DFT results

PBEsol gives ordered ZnTe0.5Se0.5 in Cm, No. 8 a bulk modulus of 57 GPa.
PET-OMat-S (machine-learned potential) predicts that SnGeSi4 in Cm has a volume of 25.2 Å³ per atom.
r²SCAN predicts that ordered Sn0.2Si0.3Ge0.5 in C2, No. 5 (remark: doubtful: it includes the strain energy of another functional's geometry) has a formation energy of 0.04 eV per atom.
LDA gives a neutral sulfur interstitial in MoS3TeZr in P3m1, No. 156 (24-atom cell, from the pure elements) (remark: doubtful: it includes the strain energy of another functional's geometry) a formation energy of 0.26 eV.
r²SCAN predicts that arsenic substituting for phosphorus in InP3 in R-3m, No. 166 (4.17% As) has a lattice constant a of 7.498 Å, a lattice constant c of 10.11 Å, a mean distance from the doped site to its 2 nearest neighbours of 2.323 Å and a change in volume per atom of 0.555 %.
WC predicts that ordered Ta0.5Nb0.5C in R-3m, No. 166 has a density of states within about 0.4 eV of the Fermi level of 0.337 states/eV per atom.
r²SCAN predicts that bismuth substituting for antimony in CuMnSb in I-4m2, No. 119 (1 in 8) has a density of states within about 0.4 eV of the Fermi level of 0.192 states/eV per atom, a net spin moment of the cell of 0.013 μB and a largest spin moment on one atom of 4.170 μB.
PBEsol predicts that the (11-20) surface of SnGeSTe in R3m (6.2 Å film) has an electron affinity of 4.17 eV.
optB88-vdW predicts that W2Mo2SeSTe6 in Cm has a formation energy of -0.27 eV per atom.
PBEsol predicts that chlorine substituting for oxygen (6-fold site) in double perovskite NiO6Sr2W in I4/m, No. 87 (1 in 18) has a lattice constant a of 5.529 Å, a lattice constant c of 8.247 Å, a mean distance from the doped site to its 2 nearest neighbours of 2.364 Å and a change in volume per atom of 4.676 %.
LDA gives the (110) surface of CdSe in Fm-3m (9.9 Å film) a density of states within about 0.2 eV of the Fermi level of 0.226 states/eV per atom.
PBE gives a (001)-oriented film of O2Si (about 9 Å thick, with S for the outermost O) an ionization potential of 7.06 eV.